Computed values

[r2SCAN+rVV10 on rescaled PBEsol geometries] W (Im-3m), step kink (step edge ∥ [1-11]) on the (110) surface, kinked vicinal slabs (17 14 -5) and (15 10 -3) without reconstruction, 11.8 and 10.0 Å between kinks, 9.2 and 8.8 Å terraces, both kink types averaged (remark: this method missed its lab check): energy cost of forming a single kink = 478 meV, average thermal kink spacing estimated at 25 °C for non-interacting kinks = 1.6e+07 nm, average thermal kink spacing estimated at 200 °C for non-interacting kinks = 17000 nm, average thermal kink spacing estimated at 400 °C for non-interacting kinks = 520 nm
[PBEsol] Pt (Fm-3m), A-step kink (close-packed edge, square microfacet) on (111) terraces, from the unreconstructed (9 7 13) vicinal surface, kink spacing 6.9 Å, terrace width 9.3 Å (remark: the same calculation in r2SCAN+rVV10 missed its lab check): energy cost of forming a single kink = 208 meV, average thermal kink spacing estimated at 25 °C for non-interacting kinks = 460 nm, average thermal kink spacing estimated at 200 °C for non-interacting kinks = 23 nm, average thermal kink spacing estimated at 400 °C for non-interacting kinks = 5.3 nm
[LDA on rescaled PBEsol geometries] Co (Fm-3m), kink on the close-packed B-type step (triangular microfacet) on the (111) surface, from the unreconstructed (9 11 5) vicinal surface, kink spacing 6.1 Å, terrace width 7.1 Å (remark: the same calculation in r2SCAN+rVV10 missed its lab check): energy cost of forming a single kink = 283 meV, average thermal kink spacing estimated at 25 °C for non-interacting kinks = 7600 nm, average thermal kink spacing estimated at 200 °C for non-interacting kinks = 130 nm, average thermal kink spacing estimated at 400 °C for non-interacting kinks = 16 nm